According to vdW-DF-C09, V7Cr(100) in I4/mmm (thickness t = 10.4 Å) has a mean density of states in a window of roughly ±0.2 eV centred on E_F of 1.531 states/eV per atom. According to LDA, Ru2RhAl3 in P4/mmm has a mean density of states in a window of roughly ±0.4 eV centred on E_F of 0.575 states/eV per atom. According to HSE06+D3, a nanosheet of AgGaP2Se6 in P-31c (1L nanosheet) has an ionization potential (IP) of 6.07 eV. At the PET-MAD-S 1.6 (machine-learned potential) level, substitutional antimony on the tin site (Sb_Sn) (site 4 of 6) in Sn6Ge5Si in P3m1 (site fraction 1/24) shows a substitutional energy of -0.03 eV. According to PBEsol+DMFT, Ag substituting for Ni in NiP2 in Pnnm (25% Ag) has a largest screened d-shell local moment in the paramagnetic phase of 0.049 μB and a largest equal-time local magnetic moment of any d shell of 1.042 μB. According to HSE06+D3, a nanosheet of TiPtSe4 in C2/m (3 ML) has an EA of 4.69 eV. At the r²SCAN level, LaRh2SbAs(100) in P4/nmm (thickness t = 6.6 Å) shows a γ_surf of 1.16 J/m^2. According to r²SCAN, Ti2CoGa(110) in P4/mmm (thickness t = 3.9 Å) has a calculated band-gap energy of 0.00 eV. At the r²SCAN level, the (100) surface of TiTa2Ge2 in P4/mbm (13.4 Å film) shows a vacuum work function of 4.30 eV. According to r2SCAN+D3(BJ), substitutional tin on the gallium site (Sn_Ga) (site 2 of 2) in ordered Ga0.25Al0.75As in P3m1 (x_Sn = 25%) (remark: doubtful: the moment doesn't fit the electron count, so bands are partly filled on this k-mesh) has a net spin magnetisation per cell of 0.714 μB and a largest on-site spin moment of 0.154 μB. At the GAM level, ScMoO2(11-20) in R-3m (thickness t = 10.6 Å) (remark: doubtful: it includes the strain energy of another functional's geometry) shows a γ_surf of 0.14 J/m^2. According to r²SCAN, a neutral Al vacancy in Ca2Rh3Al in R-3m (24-atom cell) has a mean density of states in a window of roughly ±0.4 eV centred on E_F of 0.637 states/eV per atom. According to BEEF-vdW, a neutral Ge vacancy (4-fold site) in SrRhGe3 in I4mm (25-atom cell, from the pure elements) (remark: doubtful: it includes the strain energy of another functional's geometry) has a defect formation energy of 1.38 eV. According to PBEsol, RuPtAl2 in P4/mmm has a mean density of states in a window of roughly ±0.4 eV centred on E_F of 0.197 states/eV per atom. According to HSE06, a neutral Ta-on-Cu antisite in Rb2CuTaS4 in Fddd (32-atom cell, from the pure elements) (remark: doubtful: it includes the strain energy of another functional's geometry) has a defect formation energy of 0.82 eV. According to SevenNet-l3i5 (machine-learned potential), a neutral missing iridium atom (v_Ir) in Zr2IrCo in R-3m (32-site supercell, all Δμ = 0 relative to the elemental phases) has a defect formation energy of 2.36 eV.